First-principles data

Calculations on a (11-20)-oriented surface of VMnRbBr6 (No. 149) (10.0 Å thick film) with vdW-DF-cx (remark: doubtful: it includes the strain energy of another functional's geometry) yield a specific surface energy of 0.28 J/m2.

With HSE12, we obtain for a (100)-oriented surface of La2Mg5Ca (No. 139) (12.4 Å thick film) (remark: doubtful: it includes the strain energy of another functional's geometry) a specific surface energy of 0.73 J/m2.

Calculations on a (11-20)-oriented surface of SnMn2F6 (No. 162) (11.1 Å thick film) with DFT-r2SCAN yield a specific surface energy of 0.30 J/m2.

Calculations on a (101)-oriented surface of In2AuSc3 (No. 123) (12.7 Å thick film) with DFT-r2SCAN yield a specific surface energy of 1.32 J/m2.

With optPBE-vdW, we obtain for a (10-10)-oriented surface of beta-Cr2N (No. 162) (16.3 Å thick film) (remark: doubtful: it includes the strain energy of another functional's geometry) a specific surface energy of 2.56 J/m2.

With DFT-PBEsol, we obtain for a (11-20)-oriented surface of Bi2Sb2Te3 (No. 166) (6.6 Å thick film) a specific surface energy of 0.42 J/m2.

With HSE12, we obtain for a (100)-oriented surface of BaI4 (No. 2) (11.5 Å thick film) (remark: doubtful: it includes the strain energy of another functional's geometry) a specific surface energy of 0.12 J/m2.

Calculations on a (11-20)-oriented surface of Zn2IrSr (No. 166) (8.6 Å thick film) with DFT-r2SCAN yield a specific surface energy of 1.08 J/m2.

With DFT-r2SCAN, we obtain for a (10-11)-oriented surface of Al4Pt2Mn (No. 166) (10.8 Å thick film) (remark: doubtful) a specific surface energy of 1.83 J/m2.

With DFT-PBEsol, we obtain for a (10-10)-oriented surface of In2S (No. 157) (11.4 Å thick film) a specific surface energy of 0.34 J/m2.

Calculations on a (10-10)-oriented surface of In4Cu5Ni3 (No. 164) (3.7 Å thick film) with vdW-DF3-opt2 (remark: doubtful: it includes the strain energy of another functional's geometry) yield a specific surface energy of 1.20 J/m2.

Calculations on a (001)-oriented surface of Pb4SSe2Te (No. 12) (7.1 Å thick film) with DFT-PBEsol (remark: doubtful: the cell's symmetry or starting geometry may have kept it from a lower structure) yield a specific surface energy of 0.65 J/m2.

With DFT-r2SCAN, we obtain for a (100)-oriented surface of Sc5GeSe5 (No. 12) (17.1 Å thick film) a specific surface energy of 1.31 J/m2.

Calculations on a (110)-oriented surface of GaIn2Mg (No. 119) (4.4 Å thick film) with SevenNet-l3i5 (machine-learned potential) yield a specific surface energy of 0.39 J/m2.

Calculations on a (10-10)-oriented surface of SnIrLu (No. 189) (12.9 Å thick film) with BEEF-vdW (remark: doubtful: it includes the strain energy of another functional's geometry) yield a specific surface energy of 1.36 J/m2.

Calculations on a (010)-oriented surface of Al3La3Si (No. 44) (11.0 Å thick film) with DFT-PBEsol yield a specific surface energy of 1.20 J/m2.

Calculations on the (110) surface of V3Mo2Rh (P4/mmm) (8.6 Å film) with MACE-MPA-0 (machine-learned potential) yield a specific surface energy of 2.47 J/m2.

Calculations on a (11-20)-oriented surface of Co3RhRu2 (No. 156) (5.2 Å thick film) with MACE-MPA-0 (machine-learned potential) yield a specific surface energy of 2.55 J/m2.

Calculations on a (101)-oriented surface of Cu3Ag (No. 129) (8.0 Å thick film) with DFT-r2SCAN yield a specific surface energy of 1.50 J/m2.

With r2SCAN+D3(BJ)-ATM, we obtain for a (100)-oriented surface of AlCuCa (No. 62) (3.5 Å thick film) a specific surface energy of 1.13 J/m2.

Calculations on a (100)-oriented surface of ZnBeS2 (No. 33) (15.5 Å thick film) with r2SCAN+D3(BJ) yield a specific surface energy of 0.73 J/m2.

With r2SCAN+D3(BJ)+SOC, we obtain for a (100)-oriented surface of Zn2Pd5Mg (No. 139) (6.1 Å thick film) (remark: doubtful: it includes the strain energy of another functional's geometry) a specific surface energy of 1.91 J/m2.

With mBEEF, we obtain for a (11-20)-oriented surface of NiSrSi2 (No. 160) (9.7 Å thick film) (remark: doubtful: it includes the strain energy of another functional's geometry) a specific surface energy of 0.84 J/m2.

Calculations on a (11-20)-oriented surface of AlCuW (No. 151) (8.8 Å thick film) with DFT-HSE06 (remark: doubtful: it includes the strain energy of another functional's geometry) yield a specific surface energy of 2.16 J/m2.

With DFT-r2SCAN, we obtain for a (110)-oriented surface of ZnTiZr4 (No. 123) (6.5 Å thick film) a specific surface energy of 1.59 J/m2.

Calculations on a (110)-oriented surface of Au2Pd8Te (No. 12) (3.9 Å thick film) with DFT-r2SCAN yield a specific surface energy of 1.50 J/m2.

With DFT-PBEsol, we obtain for the (001) surface of Ti2NbSi6 (C222) (6.6 Å film) a specific surface energy of 2.22 J/m2.

With DFT-r2SCAN, we obtain for a (11-20)-oriented surface of Zn2CdS2Te (No. 156) (4.1 Å thick film) a specific surface energy of 0.28 J/m2.

Calculations on the (001) surface of CrAsSe (P213) (9.0 Å film) with MACE-MPA-0 (machine-learned potential) yield a specific surface energy of 0.60 J/m2.

Calculations on a (11-20)-oriented surface of Ga2Y2Se (No. 166) (8.2 Å thick film) with DFT (LDA) (remark: doubtful: it includes the strain energy of another functional's geometry) yield a specific surface energy of 1.42 J/m2.

Calculations on the (110) surface of PuBi (Fm-3m) (6.7 Å film) with PBEsol+SOC (remark: not the ground state) yield a specific surface energy of 1.04 J/m2.

With DFT-r2SCAN, we obtain for the (11-20) surface of RaGaAs (P3m1) (6.5 Å film) a specific surface energy of 0.41 J/m2.